{"compound": "Cs6OSe2", "space_group": "P-3m1", "method": "r2SCAN meta-GGA", "electron effective mass [m₀]": 0.38}
{"compound": "LiP3O8", "space_group": "C2/m", "method": "GGA-PBEsol", "remark": "doubtful", "electron effective mass [m₀]": 0.81}
{"compound": "AgBC4N4", "space_group": "P-43m", "system": "+1.6% strain along [001], no Poisson relaxation", "method": "HSE06 hybrid DFT", "electron effective mass [m₀]": 2.34}
{"compound": "MnZnF4", "space_group": "C2/c", "method": "r2SCAN meta-GGA", "electron effective mass [m₀]": 0.47}
{"compound": "moganite (SiO2)", "system": "+4.5% [010]/[001] shear strain", "method": "GGA-PBEsol", "electron effective mass [m₀]": 0.50, "observed": "SiO2 (amorphous): electron mass = 0.5 m_e (film, tunnelling effective mass, thermally grown thin oxide, Fowler-Nordheim tunnelling)"}
{"compound": "RaSb2O6", "space_group": "P-31m", "method": "r2SCAN meta-GGA", "electron effective mass [m₀]": 0.39}
{"compound": "ZnGa2SnO6", "space_group": "R3", "method": "GGA-PBEsol", "electron effective mass [m₀]": 0.20}
{"compound": "LiAgB2S4", "space_group": "I-4", "system": "+3.38% shear strain between [110] and [001]", "method": "GLLB-SC", "electron effective mass [m₀]": 0.46}